Within ωB97M(2)//PBE0-D3(BJ), the gas-phase reaction Al(NEt2)3 → Al(NEt2)2 + NEt2 (remark: not checked against measurements) is found to have a bond dissociation enthalpy, ΔH_298 of 387.1 kJ mol⁻¹. Within PBE0-D3(BJ), the gas-phase reaction TaF2(OH)3 → TaF2(OH)2 + OH (remark: not checked against measurements) is found to have a bond dissociation enthalpy, ΔH_298 of 466.4 kJ mol⁻¹ and a reaction entropy change at 298 K, 1 bar of 166 J/(mol K). Within ωB97M(2)//PBE0-D3(BJ), the gas-phase reaction CrO2(OH)2 → CrO2(OH) + OH (remark: not checked against measurements) is found to have a bond dissociation enthalpy, ΔH_298 of 380.6 kJ mol⁻¹. Within PBE0-D3(BJ), the gas-phase reaction GaMe(NH2)2 → GaMe(NH2) + NH2 (remark: not checked against measurements; a structure keeps a stray imaginary mode) is found to have a bond dissociation enthalpy, ΔH_298 of 367.2 kJ mol⁻¹ and a reaction entropy change at 298 K, 1 bar of 148 J/(mol K). Within ωB97M-V//PBE0-D3(BJ) in PySCF, the gas-phase reaction HfH2 → HfH + H (remark: not checked against measurements; spin-contaminated; spin-orbit coupling is treated only roughly) is found to have a bond dissociation enthalpy, ΔH_298 of 286.3 kJ mol⁻¹. Within ωB97M(2)//PBE0-D3(BJ), the gas-phase reaction PtI4 → PtI3 + I (remark: not checked against measurements; the program warned about an electronic state; a species has a lower, rearranged form) is found to have a bond dissociation enthalpy, ΔH_298 of 124.8 kJ mol⁻¹. Within r2SCAN-D4//PBE0-D3(BJ), the gas-phase reaction WF5Cl → WF5 + Cl is found to have a bond dissociation enthalpy, ΔH_298 of 359.0 kJ mol⁻¹. the gas-phase reaction IrCp(C4H6) → Ir(C4H6) + Cp (C4H6: butadiene) was studied in CCSD(T)//PBE0-D3(BJ) (remark: not checked against measurements), where its bond dissociation enthalpy, ΔH_298 equals 531.3 kJ mol⁻¹. Within ωB97M-V//PBE0-D3(BJ), the gas-phase reaction TiCl3(NCO) → TiCl3 + NCO (remark: not checked against measurements; unsure, as CCSD(T) disagrees) is found to have a bond dissociation enthalpy, ΔH_298 of 361.8 kJ mol⁻¹, a G(products) − G(reactants) at 298 K and 1 bar of 312 kJ mol⁻¹, a G(products) − G(reactants) at 500 K and 1 bar of 277 kJ mol⁻¹ and a G(products) − G(reactants) at 700 K and 1 bar of 243 kJ mol⁻¹. the gas-phase reaction InH2F → InH2 + F was studied in ωB97M-V//PBE0-D3(BJ) (remark: not checked against measurements), where its bond dissociation enthalpy, ΔH_298 equals 498.4 kJ mol⁻¹, its G(products) − G(reactants) at 298 K and 1 bar equals 460 kJ mol⁻¹, its G(products) − G(reactants) at 500 K and 1 bar equals 434 kJ mol⁻¹ and its G(products) − G(reactants) at 700 K and 1 bar equals 408 kJ mol⁻¹. Within ωB97M(2)//PBE0-D3(BJ), the gas-phase reaction SiF3(OtBu) → SiF3 + OtBu (remark: not checked against measurements) is found to have a bond dissociation enthalpy, ΔH_298 of 534.3 kJ mol⁻¹. the gas-phase reaction InMe3 → InMe2 + Me was studied in ωB97M-V//PBE0-D3(BJ) (remark: not checked against measurements), where its bond dissociation enthalpy, ΔH_298 equals 269.9 kJ mol⁻¹, its G(products) − G(reactants) at 298 K and 1 bar equals 224 kJ mol⁻¹, its G(products) − G(reactants) at 500 K and 1 bar equals 191 kJ mol⁻¹ and its G(products) − G(reactants) at 700 K and 1 bar equals 158 kJ mol⁻¹. the gas-phase reaction Si3H8 → SiH2(SiH3) + SiH3 was studied in CCSD(T)//PBE0-D3(BJ), where its bond dissociation enthalpy, ΔH_298 equals 311.1 kJ mol⁻¹. Within ωB97M(2)//PBE0-D3(BJ), the gas-phase reaction ScI → Sc + I (remark: not checked against measurements; a ground state's spin is unsure) is found to have a bond dissociation enthalpy, ΔH_298 of 277.6 kJ mol⁻¹. the gas-phase reaction VO(NEt2)3 → VO(NEt2)2 + NEt2 was studied in r2SCAN-D4//PBE0-D3(BJ) (remark: not checked against measurements), where its bond dissociation enthalpy, ΔH_298 equals 286.6 kJ mol⁻¹. Within r2SCAN-D4//PBE0-D3(BJ), the gas-phase reaction Ni(CO)3(thf) → Ni(CO)2(thf) + CO (thf: tetrahydrofuran) (remark: this method missed its lab check) is found to have a bond dissociation enthalpy, ΔH_298 of 130.5 kJ mol⁻¹. the gas-phase reaction SnCpMe3 → SnCpMe2 + Me was studied in CCSD(T)//PBE0-D3(BJ), where its bond dissociation enthalpy, ΔH_298 equals 286.4 kJ mol⁻¹. the gas-phase reaction Ca(NMe2)2 → Ca(NMe2) + NMe2 was studied in ωB97M(2)//PBE0-D3(BJ) (remark: not checked against measurements), where its bond dissociation enthalpy, ΔH_298 equals 251.2 kJ mol⁻¹. Within CCSD(T)//PBE0-D3(BJ), the gas-phase reaction SiH3(OMe) → SiH3 + OMe (remark: not checked against measurements) is found to have a bond dissociation enthalpy, ΔH_298 of 461.5 kJ mol⁻¹. Within CCSD(T)//PBE0-D3(BJ), the gas-phase reaction SiCl3 → SiCl2 + Cl is found to have a bond dissociation enthalpy, ΔH_298 of 267.5 kJ mol⁻¹. Within ωB97M(2)//PBE0-D3(BJ), the gas-phase reaction Ir(allyl)(CO)2 → Ir(allyl)(CO) + CO (remark: not checked against measurements) is found to have a bond dissociation enthalpy, ΔH_298 of 247.7 kJ mol⁻¹. Within CCSD(T)//PBE0-D3(BJ), the gas-phase reaction SbH2(OiPr) → SbH2 + OiPr (remark: not checked against measurements) is found to have a bond dissociation enthalpy, ΔH_298 of 278.1 kJ mol⁻¹. Within PBE0-D3(BJ), the gas-phase reaction SbMe2(NCO) → SbMe2 + NCO (remark: not checked against measurements) is found to have a bond dissociation enthalpy, ΔH_298 of 339.5 kJ mol⁻¹ and a reaction entropy change at 298 K, 1 bar of 158 J/(mol K). Within PBE0-D3(BJ), the gas-phase reaction ZnCl2 → ZnCl + Cl is found to have a bond dissociation enthalpy, ΔH_298 of 422.0 kJ mol⁻¹ and a reaction entropy change at 298 K, 1 bar of 136 J/(mol K).